Q: What does LAK ΔSCF on r²SCAN geometries give for In-Zn-O in the amorphous phase (In:Zn at. ratio 1:3) (no defects, quench #5) (remark: such values missed their lab check; a learned potential made the glass)?
A: The shift of the mean ΔBE (O 1s − In 3d) from its value in crystalline In2O3 is 0.04 eV and the shift of the mean ΔBE (O 1s − Zn 2p) from its value in crystalline ZnO is -0.45 eV.

Task: estimate the HSE06 ΔSCF on r²SCAN geometries result for a-In–Ga–Zn–O with cation ratio In:Ga:Zn = 5:1:6 (no defects, quench #7) (remark: such values missed their lab check; a learned potential made the glass).
Answer: shift of the mean ΔBE (O 1s − In 3d) from its value in crystalline In2O3 -0.11 eV, shift in the mean binding-energy separation (O 1s minus Ga 2p) with respect to crystalline β-Ga2O3 -0.42 eV and shift of the mean ΔBE (O 1s − Zn 2p) from its value in crystalline ZnO -0.43 eV